{"formula": "Ho₂OsGe₂", "sg": "C2/m, #12", "xc": "r2SCAN meta-GGA", "average volume per atom [Å3/atom]": 20.3}
{"formula": "Y₃Pt₇Al₂", "sg": "R-3m, #166", "xc": "DFT (PBE)", "average volume per atom [Å3/atom]": 18.4}
{"formula": "EuHPO₄", "sg": "P2₁/m, #11", "xc": "r2SCAN+rVV10", "average volume per atom [Å3/atom]": 11.8}
{"formula": "Tl₄TiTe₄", "sg": "P2₁/c, #14", "xc": "r2SCAN+rVV10", "average volume per atom [Å3/atom]": 35.1}